Q: What does DD-r2SCAN give for the Ge_Si defect in sinoite (disilicon dinitride oxide) (spin-polarized, total moment 1 μB at charge state -1 and 0 μB at charge state -2) (remark: one charge is never the lowest (negative U); it has rearranged away from the named sites; the same atoms are lower as another defect; such values missed their lab check)?
A: The vertical photoionization energy (electron release from charge -2) is 4.44 eV and the vertical emission energy if radiative (hole capture at charge -2) is 3.60 eV.

Q: What does r2SCAN give for the (Ga_In–V_In) defect complex in bixbyite indium sesquioxide (first In site 6-coordinate by O, mean 2.19 Å, second In site 6-coordinate by O, mean 2.19 Å, spin-only moments 1 μB (charge -2) and 0 μB (charge -3), charge -3 in a higher-lying local minimum) (remark: one charge is never the lowest (negative U); such energies were too low in their lab check)?
A: The vertical photoionization energy (electron release from charge -3) is 0.76 eV.

Q: What does HSE06 give for the Ni_Ti defect in anatase titania (spin-polarized, total moment 2 μB at charge state +2 and 1 μB at charge state +1) (remark: the same atoms are lower as another defect; the host also self-traps holes; such energies were too low in their lab check)?
A: The vertical photoionization energy (hole release from charge +2) is 1.80 eV.

Task: estimate the DD-r2SCAN result for the B_Be defect in α-beryllia (spin-polarized, total moment 0 μB at charge state -1 and 1 μB at charge state -2) (remark: it has rearranged away from the named sites; one charge is never the lowest (negative U); such values missed their lab check).
Answer: vertical photoionization energy (electron release from charge -2) 4.45 eV and vertical emission energy if radiative (hole capture at charge -2) 7.26 eV

Task: estimate the HSE06 result for the Ge_Al defect in alpha-aluminium oxide (R3̄c, No. 167) (spin-polarized, total moment 0 μB at charge state -1 and 1 μB at charge state -2) (remark: one charge is never the lowest (negative U); such energies were too low in their lab check).
Answer: vertical photoionization energy (electron release from charge -2) 2.12 eV and vertical emission energy if radiative (hole capture at charge -2) 6.00 eV

Task: estimate the HSE06 result for Sc on Hf's site next to a vacancy of O in HfZrO4 (Pc) (on the O site with 2 Hf + 2 Zr neighbours at a mean 2.19 Å, net spin 1 μB at charge -2 and 0 μB at charge -3, in a metastable form at charge -3) (remark: the pair isn't bound at some charges; such energies were too low in their lab check).
Answer: vertical photoionization energy (electron release from charge -3) 0.82 eV

Q: What does HSE06 give for the (Sn_Si–Cᵢ) defect complex in diamond cubic elemental silicon (spin-polarized, total moment 0 μB at charge state 0 and 1 μB at charge state -1) (remark: such energies were too low in their lab check)?
A: The vertical photoionization energy (electron release from charge -1) is 0.18 eV and the vertical emission energy if radiative (hole capture at charge -1) is 0.96 eV.

Task: estimate the HSE06 result for S on O's site next to a vacancy of Ga in β-Ga2O3 (C2/m) (on the Ga site with 4 O neighbours at a mean 1.84 Å and the O site with 3 Ga neighbours at a mean 1.87 Å, net spin 1 μB at charge 0 and 0 μB at charge -1) (remark: the same atoms are lower as another defect; such energies were too low in their lab check).
Answer: vertical photoionization energy (electron release from charge -1) 2.45 eV